DFT results

Within DFT (PBEsol), orthorhombic N1 Ti1 W1 [Pmn2_1] is found to have a lowest Γ-point phonon frequency excluding acoustic modes (imaginary reported as negative) of 134.5 cm⁻¹, an electron-phonon coupling constant λ of 0.436 and an electronic mean free path at T = 300 K of 5.264 nm.